amorphous Si3N4 with 4.3 NH2 and 4.3 NH per nm², reaction [C5H7O2]* + Ru(cymene)(chd) → [C5H7O2]Ru(cymene)* + chd (Ru(cymene)(chd) = (1,3-cyclohexadiene)(p-cymene)ruthenium) at a full inhibitor layer of acetylacetone (enol) (bound by Hacac + NH2* → C5H7O2* + NH3; 3.4 per nm²), less one molecule per cell,, 1.16 nm² cell by r2SCAN+rVV10 (remark: not checked against measurements; from a constrained structure, not a true saddle; its edge-sharing tetrahedra may be unusually reactive; one patch of a glass that a learned potential made; the products lie above the transition state; the slab has a lower form) => energy of the transition state with respect to the separated reactants 1.85 eV